Task: estimate the optB88-vdW//rev-vdW-DF2 result for the reaction CHF2* → CF2* + H* on Rh(111) (remark: not checked against measurements).
Answer: reaction energy (each species adsorbed separately) -0.27 eV

Task: estimate the optB88-vdW//rev-vdW-DF2 result for the H-transfer step from adsorbed CHCHCHCH to the Mo(110) surface, CHCHCHCH* → CHCHCHC* + H* (remark: not checked against measurements).
Answer: reaction energy (each species adsorbed separately) -0.37 eV

Q: What does RPBE//r2SCAN+rVV10 give for the etch step (*Ge)SiF3 + *Ge-F → *Ge + *Ge + SiF4(g) (SiF4 leaving, with a neighbour's F; once the site has reacted with 2 F2; Ge in place of two of the site's Si neighbours) on mono-F-terminated Si(100)-(2×1) (one F bonded to each dimer atom) (surface unit cell of 1.18 nm²) (remark: not checked against measurements)?
A: The reaction energy (to the adsorbed products, before desorption) is -1.21 eV.

Task: estimate the rev-vdW-DF2 result for the reaction CHCHCHCHC* + O* → CHCHCCHC* + OH* on Co(0001) (remark: not checked against measurements).
Answer: reaction energy (each species adsorbed separately) 0.38 eV

Q: What does RPBE//rev-vdW-DF2 give for the reaction Ir(MeCp)(cod)* + O* → Ir(MeCp)* + cyclo[CH(O)CH2CH2CHCHCH2CH2CH]* on Ir(211) (cod: 1,5-cyclooctadiene) (remark: this method puts whole depositions too far uphill)?
A: The reaction energy (each species adsorbed separately) is -1.00 eV.

Q: What does RPBE//r2SCAN+rVV10 give for the reaction SiH2(g) → SiH2* (addition to dangling bonds; the Si atom bridges the two sites) at an atom of a step's edge and a top atom bonded to it (bare Si and bare C) on otherwise H-covered 4H-SiC(000-1) with bilayer steps (2.62 nm² cell) (remark: not checked against measurements; a structure isn't fully relaxed)?
A: The reaction energy (from the separated reactants to the product) is -2.73 eV.

Task: estimate the rev-vdW-DF2//r2SCAN+rVV10 result for the reaction Ru(tmm)(CO)3 → Ru(tmm)(CO)2* + CO* (Ru(tmm)(CO)3 = tricarbonyl(trimethylenemethane)ruthenium) at a full inhibitor layer of 1-hexyne (bound by BuCCH → C6H9* + ½ H2; 5.6 per nm²), less one molecule per cell, on clean (100) surface of TiN (1.78 nm² surface unit cell) (remark: not checked against measurements).
Answer: reaction energy (from the separated reactants to the adsorbed products) 0.25 eV

Task: estimate the rev-vdW-DF2 result for the reaction NHNH* → NHN* + H* on Ru(10-11) (remark: not checked against measurements).
Answer: reaction energy (each species adsorbed separately) -0.14 eV